Calculated properties

Zr3Ta5V16 [P-43m, #215] was studied in DFT (r2SCAN), where its bulk modulus B_0 equals 166 GPa. Within DFT (PBE), TbB2H2 [P-3m1, #164] is found to have a bulk modulus B_0 of 147 GPa. Eu3InO [Pm-3m] was studied in DFT (r2SCAN), where its bulk modulus B_0 equals 50 GPa. EuZr4S5 [P-6m2, #187] was studied in DFT (r2SCAN), where its bulk modulus B_0 equals 122 GPa. Within DFT (r2SCAN), rubidium peroxide [Immm, #71] is found to have a bulk modulus B_0 of 30 GPa. Within DFT (PBE), LaIr2BeSi [P4/nmm, #129] is found to have a bulk modulus B_0 of 146 GPa. Ti2N2ClF [P21/m, #11] was studied in r²SCAN+rVV10, where its bulk modulus B_0 equals 54 GPa. Within DFT (r2SCAN), Ti3ZnC [Pm-3m, #221] is found to have a bulk modulus B_0 of 160 GPa. Hf2GeH [I4/mcm, #140] was studied in DFT (r2SCAN), where its bulk modulus B_0 equals 153 GPa. Within DFT (r2SCAN), KCaGa2Sn2 [P63/mmc, #194] is found to have a bulk modulus B_0 of 33 GPa. Within r²SCAN+rVV10, gadolinium arsenide [Fm-3m, #225] is found to have a bulk modulus B_0 of 80 GPa. Within DFT (PBE), Cr2RuO6 [Cmmm, #65] is found to have a bulk modulus B_0 of 232 GPa. W3ReB2 [Fmm2, #42] (no spin) was studied in DFT (r2SCAN), where its bulk modulus B_0 equals 361 GPa. TbPd2AgIn2 [P-3m1, #164] was studied in DFT (PBE), where its bulk modulus B_0 equals 87 GPa. VW2CrB6 [Amm2] (no spin) was studied in DFT (r2SCAN), where its bulk modulus B_0 equals 324 GPa. Within DFT (r2SCAN), calcium hafnium sulfide [Pnma, #62] is found to have a bulk modulus B_0 of 78 GPa. Within DFT (r2SCAN), Cu2B2O5 [P-1, #2] is found to have a bulk modulus B_0 of 93 GPa. Within DFT (r2SCAN), CoPdSb4 [P2/m] is found to have a bulk modulus B_0 of 100 GPa. ThCoGe [Pnma, #62] was studied in DFT (r2SCAN), where its bulk modulus B_0 equals 96 GPa. Tb4Ni5Ga3 [Pm, #6] was studied in DFT (PBE), where its bulk modulus B_0 equals 92 GPa. Within DFT (r2SCAN), Ni3AlH [Pm-3m, #221] is found to have a bulk modulus B_0 of 206 GPa. TiVO2 [R-3m, #166] was studied in DFT (r2SCAN), where its bulk modulus B_0 equals 197 GPa. Within r²SCAN+U, LiVF6 [R-3] is found to have a bulk modulus B_0 of 16 GPa. Within DFT (r2SCAN), NaClF2 [C2/m, #12] is found to have a bulk modulus B_0 of 28 GPa. ZnIr2Se4 [Fd-3m, #227] was studied in DFT (r2SCAN), where its bulk modulus B_0 equals 101 GPa. Within DFT (PBE), ErCo2B2 [Fddd] is found to have a bulk modulus B_0 of 179 GPa. Within DFT (r2SCAN), HfSb [P213] is found to have a bulk modulus B_0 of 117 GPa. Al3AsO6 [R3, #146] was studied in r²SCAN+rVV10, where its bulk modulus B_0 equals 79 GPa. PaAsTe [P4/nmm, #129] was studied in r²SCAN+rVV10, where its bulk modulus B_0 equals 80 GPa. Within DFT (r2SCAN), Lu2CuPS2 [C2/m, #12] is found to have a bulk modulus B_0 of 78 GPa. tetragonal TiRh was studied in DFT (PBE), where its bulk modulus B_0 equals 191 GPa. Al2VO4(PO4) [Amm2, #38] was studied in r²SCAN+U, where its bulk modulus B_0 equals 117 GPa.